Calculated properties

| Formula | Symmetry | System | Theory | Remark | Result | expt. |
|---|---|---|---|---|---|---|
| CoNi₃Si₈ | Pmmm | pressurized to 5 GPa | DFT-PBEsol | - | cell length a 3.760 Å; length of lattice vector b 5.280 Å; unit cell dimension c 7.519 Å; crystal density 5.114 g cm⁻³; nearest-neighbor distance averaged over all atoms 2.283 Å; distance from cobalt to the closest atom in its first coordination shell 2.272 Å | - |
| Ti₃TaNb₄Ru₈ | P4mm | - | DFT-r2SCAN | doubtful | maximum distance from Ru to its first-shell neighbors 3.403 Å | - |
| Cs₂NaCoF₆ | Fm-3m | uniaxially strained by -1.5% along [111] | DFT-PBEsol | - | degree of spin polarisation around E_F -100 %; max. atomic spin moment m_s 3.085 μB; strain energy 0.670 meV/atom; uniaxial stress (tension positive) -0.925 GPa | - |
| Ca₂F₃Cl | R3m | - | DFT-PBEsol | - | K_0 51 GPa | - |
| CoNi₂B₃ | Amm2 | - | DFT-PBE | - | calculated band-gap energy 0.00 eV | - |
| WMoO₆ | Pmma | ordering with Pmma symmetry, 67% of pairs unlike | SCAN | doubtful: it includes the strain energy of another functional's geometry | heat of formation -2.17 eV/atom | - |
| CoNi₄Si₁₀ | R-3m | +2.4% biaxial strain parallel to (0001) | PET-OMat-S (machine-learned potential) | - | V/N 13.5 Å3/atom | - |
| GeSi₇C₈ | P3m1 | - | GFN1-xTB (tight binding) | - | conduction-band effective mass 0.56 m_0 | - |
| Ca₂Sc₂O₅ | Ima2 | - | DFT-PBE | without LO-TO splitting | highest-frequency Γ mode without LO–TO splitting 708 cm^-1 | - |
| TiPtSi₂ | Pmmm | - | LAK | doubtful: it includes the strain energy of another functional's geometry | heat of formation -0.44 eV/atom | - |
| Co₂FeMg | P4/mmm | - | DFT-PBE | - | V/N 12.7 Å3/atom | - |
| TiO2 | P3121 | -1% uniaxial strain along [0001] | GFN1-xTB (tight binding) | doubtful | reciprocal of the direction-averaged inverse hole effective mass 2.602 m_0 | unstrained TiO2 (anatase, I41/amd): hole mass = 0.8 m_e (298 K) |